Calculated properties

| Compound | Space group | Case | Method | Result |
|---|---|---|---|---|
| Rh5Ni | P4/mmm | -2% uniaxial strain along [001] | HSE | mean density of states in a window of roughly ±0.2 eV centred on E$_F$ 0.835 states/eV per atom; energy difference ΔE with respect to the unstrained lattice 4.565 meV per atom; uniaxial stress (tension positive) -5.526 GPa |
| ordered Ga$_{0.375}$Al$_{0.625}$ | Cmmm, No. 65 | - | WC | mean density of states in a window of roughly ±0.2 eV centred on E$_F$ 0.400 states/eV per atom |